Calculated properties

formula, symmetry, method, remark, total energy with respect to the I-4m2 structure [meV/atom]
ordered Sn0.5Ge0.5, #194, PW91, doubtful: it includes the strain energy of another functional's geometry, 37.79